First-principles data

crystal & space group & functional & largest atomic magnetic moment [Bohr magnetons] & net magnetization [T] & ferromagnetic stabilization energy relative to the lowest competing magnetic order [meV per magnetic atom] \\
\hline
Cr5O12 & Pbcn & r2SCAN+U & 2.33 & 0.00 & -12 \\